| Crystal | Symmetry | Case | Theory | Elastic strain energy [meV atom⁻¹] | Shearing stress (τ) [GPa] |
|---|---|---|---|---|---|
| Cu2HgSnS3Te | Cm, monoclinic | shear strain of +5.4% between the [001] and [010] directions | DFT (PBEsol) | 5.097 | 1.322 |